Ti8MoRh23 (P4/mmm)
functional: DFT (LDA)
DOS within ~0.4 eV of EF: 0.856 states/eV per atom

copper monoxide (CuO) (P42/mmc), Pd_Cu defect, 5% Pd substitution
functional: DFT-r2SCAN
DOS within ~0.4 eV of EF: 0.556 states/eV per atom

Mg5Zn2In (Fmmm), Cd substituting for In, 1 in 4
functional: N12
DOS within ~0.4 eV of EF: 0.367 states/eV per atom

La3Ga3Al (P-1), neutral V_Ga defect (next to 2 Ga), supercell size: 28 atoms
functional: DFT-r2SCAN
DOS within ~0.4 eV of EF: 0.736 states/eV per atom

Y3Rh2NiIn3 (P31m), Sc_Y defect, 1-in-9 replacement
functional: DFT-PBEsol
DOS within ~0.4 eV of EF: 0.648 states/eV per atom

Mg9LaY2 (R-3m)
functional: r²SCAN+SOC
DOS within ~0.4 eV of EF: 0.807 states/eV per atom

Sc2Ru3Sn (P-3m1), Ag substituting for Ru (next to 6 Sc and 2 Sn), 1 in 18
functional: HISS
DOS within ~0.4 eV of EF: 0.338 states/eV per atom

Hf2CoNiSi2 (R3m), neutral Ni_Si defect (next to 3 Co and 1 Ni), supercell size: 24 atoms
functional: DFT-PBEsol
DOS within ~0.4 eV of EF: 0.830 states/eV per atom
total spin magnetic moment of the cell: 0.000 μB
largest local magnetic moment (spin contribution): 0.000 μB